DFT results

With r2SCAN, we obtain for KLiTiN2 (C2/m) a nearest neighbours (Ti–N) of 1.92 Å, a nearest neighbours (Li–N) of 1.97 Å and a nearest neighbours (K–N) of 2.79 Å.